{"compound": "FeS3U", "space_group": "#63", "method": "OFR2", "net moment [μB/atom]": 0.40}
{"compound": "Al5In2P7", "space_group": "#160", "method": "PBEsol", "mean electron mass [m_e]": 0.35}
{"compound": "Al2O6SnSr", "space_group": "#155", "method": "LDA", "mean electron mass [m_e]": 0.28}
{"compound": "Co3Ge2S2", "space_group": "R-3m", "method": "PBEsol", "density of states within about 0.2 eV of the Fermi level [states/eV per atom]": 0.631, "spin polarisation near the Fermi level [%]": 13.60, "largest spin moment on one atom [μB]": 0.150}